Calculations on Mn on Ga's site in zinc-blende GaAs in F-43m (charge -1, spin 5/2, about Td symmetry, nucleus: Ga with 4 As at 2.44 to 2.46 Å, 8.03 Å from the atom with the most spin, mean of 12 alike) with DD-PBE0 on HSE06 geometries (remark: the isotropic part lacks core polarization) yield a gallium-69 contact hyperfine constant of 2.27 MHz and an axial hyperfine coupling constant b of ⁶⁹Ga (with A∥ = a + 2b) of 0.10 MHz. Calculations on the (Zn(Ga) + Zn(Ga)) complex in β-Ga2O3 in No. 12 (charge -1, spin 1/2, on the Ga site with 4 O at a mean 1.84 Å and the Ga site with 4 O at a mean 1.84 Å, about Cs symmetry, nucleus: Ga with 6 O at 1.93 to 2.08 Å, 1.97 Å from the atom with the most spin) with r2SCAN on HSE06 geometries (remark: the isotropic part lacks core polarization; in a test radical the isotropic part was over 25% off the all-electron value) yield a gallium-69 contact hyperfine constant of -66.7 MHz and an axial hyperfine coupling constant b of ⁶⁹Ga (with A∥ = a + 2b) of 0.49 MHz. With DD-PBE0 on HSE06 geometries, we obtain for the (O(P) + Te(P)) complex in GaP (charge +1, spin 1/2, about C1 symmetry, nucleus: Ga with 4 P at 2.36 Å, 3.87 Å from the atom with the most spin, the lower in isotropic coupling's size of 2 such) (remark: this charge is never the stable one; the isotropic part lacks core polarization) a gallium-69 contact hyperfine constant of 106 MHz and an axial hyperfine coupling constant b of ⁶⁹Ga (with A∥ = a + 2b) of 4.72 MHz. With r2SCAN on HSE06 geometries, we obtain for the (Li(Ga) + Mg(Ga)) complex in GaN (charge -1, spin 1, about Cs symmetry, nucleus: Ga with 4 N at 1.90 to 1.96 Å, 3.93 Å from the atom with the most spin, mean of 2 alike) (remark: the isotropic part lacks core polarization; in a test radical the isotropic part was over 25% off the all-electron value) a gallium-69 contact hyperfine constant of -48.5 MHz and an axial hyperfine coupling constant b of ⁶⁹Ga (with A∥ = a + 2b) of 0.98 MHz. Calculations on Ga on Al's site next to Zn on Al's site in alpha-Al2O3 in R-3c (charge 0, spin 1/2, about C1 symmetry, nucleus: Ga with 6 O at 1.89 to 2.09 Å, part of the defect, 4.26 Å from the atom with the most spin) with PBEsol on HSE06 geometries (remark: HSE06, which gave the structure, may spread the hole too far; the isotropic part lacks core polarization) yield a gallium-69 contact hyperfine constant of -15.1 MHz and an axial hyperfine coupling constant b of ⁶⁹Ga (with A∥ = a + 2b) of 0.28 MHz. With hybrid DFT (HSE06), we obtain for an Ir(Ga) center in InGaZnO4 in No. 10 (Ga and Zn ordered in rows, charge 0, spin 1, about Cs symmetry, nucleus: Ga with 5 O at 1.91 to 2.04 Å, 3.12 Å from the atom with the most spin) (remark: the isotropic part lacks core polarization) a gallium-69 contact hyperfine constant of -14.5 MHz and an axial hyperfine coupling constant b of ⁶⁹Ga (with A∥ = a + 2b) of 0.37 MHz. With PBEsol on HSE06 geometries, we obtain for the (Ga(Zr) + N(O)) complex in monoclinic ZrO2 (charge +3, spin 1/2, on the O site with 3 Zr at a mean 2.09 Å, about C1 symmetry, nucleus: Ga with 4 O at 1.86 to 1.97 Å and 1 N at 1.94 Å, part of the defect, 1.94 Å from the atom with the most spin) (remark: the isotropic part lacks core polarization) a gallium-69 contact hyperfine constant of 127 MHz and an axial hyperfine coupling constant b of ⁶⁹Ga (with A∥ = a + 2b) of 11.5 MHz.